DFT results

Si: the Si(001) surface with 4 Cl and 2 Si added, structure 1f934d | PBEsol | E − E_start: -1.24 eV